Q: What does DFT (LDA) give for a 2D form of Bi2STeI2 (space group No. 6) (number of layers: 3) (remark: doubtful)?
A: The valence band maximum below the vacuum level is 6.34 eV.

Task: estimate the PBEsol+D4+SOC result for the (100) surface of Ca2AsH (space group P4/nmm) (8.7 Å film).
Answer: valence band maximum below the vacuum level 2.88 eV

Task: estimate the rev-vdW-DF2 result for a 2D form of ordered MoSSe0.5Te0.5 (space group No. 8) (1-layer slab) (remark: doubtful).
Answer: valence band maximum below the vacuum level 5.86 eV

Q: What does DFT (r2SCAN) give for the (11-20) surface of CuPt-ordered In2PAs (space group R3m) (6.3 Å film)?
A: The valence band maximum below the vacuum level is 5.27 eV.

Task: estimate the DFT (LDA) result for a 2D form of ordered ScSBr0.5I0.5 (space group No. 25) (1-layer slab) (remark: doubtful).
Answer: valence band maximum below the vacuum level 6.36 eV

Task: estimate the vdW-DF-C09 result for a 2D form of InSn2SbTe5 (space group No. 36) (number of layers: 2).
Answer: valence band maximum below the vacuum level 4.48 eV

Q: What does r2SCAN+D3(BJ) give for a 2D form of PtTeSe4 (space group No. 12) (number of layers: 2)?
A: The valence band maximum below the vacuum level is 5.12 eV.

Task: estimate the DFT (LDA) result for a sheet of BiTe2Br4 (space group P-1) (1 layer).
Answer: valence band maximum below the vacuum level 6.44 eV

Task: estimate the hybrid DFT (HSE06) result for a 2D form of ordered In0.75Ga0.25Te0.125Se0.875 (remark: doubtful).
Answer: valence band maximum below the vacuum level 6.28 eV

Q: What does r2SCAN+rVV10 give for a 2D form of SiAs2 (silicon diarsenide)?
A: The valence band maximum below the vacuum level is 5.60 eV.

Task: estimate the N12 result for the (100) surface of Ag2GeS2Se (space group Cmc21) (17.7 Å film).
Answer: valence band maximum below the vacuum level 5.38 eV

Q: What does SCAN give for a SnCd2Pb2Se5(11-20) slab (space group No. 166) (slab thickness = 8.4 Å)?
A: The valence band maximum below the vacuum level is 4.85 eV.

Task: estimate the DFT (r2SCAN) result for a (100)-cut slab of ZnSrAsF (approximately 8 Å thick, with Sb on the outermost As sites).
Answer: valence band maximum below the vacuum level 3.35 eV

Task: estimate the sX-LDA result for an ordered In0.4Al0.6P0.8Sb0.2(11-20) slab (space group No. 160) (slab thickness = 6.1 Å).
Answer: valence band maximum below the vacuum level 5.47 eV

Q: What does hybrid DFT (HSE06) give for the (110) surface of Sc2In2GaN5 (space group C2/m) (12.1 Å film)?
A: The valence band maximum below the vacuum level is 4.71 eV.

Q: What does vdW-DF2 give for a SnGe5(010) slab (space group No. 11) (6.2 Å layer with hydrogen surface passivation)?
A: The valence band maximum below the vacuum level is 4.96 eV.

Task: estimate the HISS+SOC result for a 2D form of ReSeTe.
Answer: valence band maximum below the vacuum level 5.44 eV

Task: estimate the DFT (PBEsol) result for an Al3BP3As(100) slab (space group No. 25) (slab thickness = 9.2 Å).
Answer: valence band maximum below the vacuum level 5.12 eV

Task: estimate the DFT (LDA) result for the (100) surface of KCO2H (space group Cmcm) (11.7 Å film).
Answer: valence band maximum below the vacuum level 6.83 eV

Task: estimate the r2SCAN+rVV10 result for an ordered Hg0.5Zn0.5Te(100) slab (space group No. 31) (slab thickness = 6.6 Å).
Answer: valence band maximum below the vacuum level 5.28 eV

Task: estimate the DFT (r2SCAN) result for neutral Se_S in a sheet of ZnPSeS2 (supercell size: 30 atoms).
Answer: valence band maximum below the vacuum level 6.00 eV

Q: What does rVV10 give for a sheet of CuC3NH4I (space group P-1) (1 layer)?
A: The valence band maximum below the vacuum level is 4.59 eV.

Task: estimate the r2SCAN+D3(BJ)-ATM result for an Ag2NaAsO4(100) slab (space group No. 121) (slab thickness = 12.3 Å).
Answer: valence band maximum below the vacuum level 5.85 eV

Task: estimate the DFT (PBEsol) result for a HfCs2Cl4Br2(001) slab (space group No. 12) (slab thickness = 12.2 Å).
Answer: valence band maximum below the vacuum level 6.48 eV

Task: estimate the DFT (r2SCAN) result for an AgLaCaSe3(010) slab (space group No. 11) (slab thickness = 8.3 Å).
Answer: valence band maximum below the vacuum level 6.01 eV

Task: estimate the HISS result for Zn_Ag in a sheet of HfAg2Cl6 (1 out of 8).
Answer: valence band maximum below the vacuum level 4.29 eV

Task: estimate the HISS result for a (110)-oriented surface of Cs2RuCl6 (cesium hexachlororuthenate(IV)) (space group No. 225) (slab thickness = 10.7 Å).
Answer: valence band maximum below the vacuum level 7.77 eV

Q: What does rVV10 give for a 2D form of Mn2MgCl6 (space group No. 12) (number of layers: 2) (remark: not the ground state)?
A: The valence band maximum below the vacuum level is 6.48 eV.

Q: What does hybrid DFT (HSE06) give for an ordered Cd0.6Zn0.4S0.4Se0.6(11-20) slab (space group No. 160) (slab thickness = 8.2 Å)?
A: The valence band maximum below the vacuum level is 6.42 eV.

Q: What does DFT (PBEsol) give for a 2D form of Sn3S5Se (remark: doubtful)?
A: The valence band maximum below the vacuum level is 6.51 eV.

Task: estimate the DFT (PBEsol) result for a 2D form of In2Sb4Se4Te5.
Answer: valence band maximum below the vacuum level 5.14 eV

Q: What does TASK give for a Mg2BaAs2(100) slab (space group No. 139) (slab thickness = 8.6 Å)?
A: The valence band maximum below the vacuum level is 3.90 eV.